Calculated properties

We ran HSE on the (11-20) surface plane of O6 Ta1 Ti2 [P-31m, #162] (t_film = 7.4 Å) and found that its maximum atom-resolved spin moment is 0.856 μB.
We ran LDA on the (11-20) surface plane of Ba1 Nb1 O6 Rh1 [P312, #149] (t_film = 10.5 Å) and found that its maximum atom-resolved spin moment is 0.566 μB.
We ran HSE on the (100) surface plane of As1 Ni1 O4 [I4_1md, #109] (t_film = 9.3 Å) and found that its maximum atom-resolved spin moment is 1.378 μB.
When a neutral zirconium vacancy defect in Cr1 N4 Ti2 Zr1 [P4/mmm, #123] (cell size N_atoms = 32) is calculated with HSE12s, the maximum atom-resolved spin moment is 2.760 μB.